DFT results

- tetragonal spinel cobalt manganite, temperature: 300, mass of: Mn, mass: 300.0: Boltzmann equation in r²SCAN+U, with Mn's mass set to 300 (remark: without scattering by spins) orientation-averaged phonon thermal conductivity at room temperature from the Boltzmann transport equation using r²SCAN+U and a modified mass for one element 18.31 W/(m K), lattice thermal conductivity along the most conductive direction at room temperature from the Boltzmann transport equation (r2SCAN+U, atomic mass of one element changed) 21.49 W/(m K), lattice thermal conductivity along the least conductive direction at room temperature (BTE, r2SCAN+U, atomic mass of one element modified) 11.95 W/(m K), max/min anisotropy of κ_lat at room temperature from the r2SCAN+U phonon BTE with mass substitution on one element 1.80, r2SCAN+U BTE mean phonon thermal conductivity κph at room temperature with no isotope disorder and the mass of one element substituted 18.32 W/(m K), r²SCAN+U phonon BTE thermal conductivity in the a direction at room temperature with a modified mass for one atomic species 21.49 W/(m K)
- TiCrRh2B2 [P-62m]: r²SCAN (remark: the magnetic order is undecided) largest atomic magnetic moment 1.93 Bohr magnetons, μ0M 0.13 T, abs(P(EF)) 12 %, energy by which FM order is favored over the best competing order -44 meV per magnetic atom
- rhombohedral ordered Cd0.8Zn0.2S [R3m, rhombohedral]: r²SCAN with spin-orbit coupling Rashba-like share of the spin pattern at the bottom of the conduction band (r2SCAN meta-GGA) 0.00 %, valley splitting at the valence band maximum (r2SCAN) 0.000 meV
- monoclinic ZnSb2F8 [C2/m, monoclinic]: the Bethe-Salpeter equation for an X-ray absorption spectrum (on r²SCAN's bands) (remark: at one of F's 3 sites) σ_abs at the first F K-edge XAS peak (BSE) 1.65 Mb